self-trapped holes (a peroxide at charge +2) in amorphous InGaZnO4 (cooled at 3 K/ps), on atoms within a few Å of an O site at the top of the valence band, originally bonded to Ga at 1.86 Å, Zn at 2.01 Å, Ga at 2.08 Å, Zn at 2.16 Å by r2SCAN (remark: a learned potential made the glass; not checked against measurements, and a related check on crystals missed; one site in one model; includes a lasting rearrangement of the glass; the holes would rather be in the valence band) => (0/2+) transition level below the conduction band 1.51 eV, (0/2+) transition level above the valence band -0.07 eV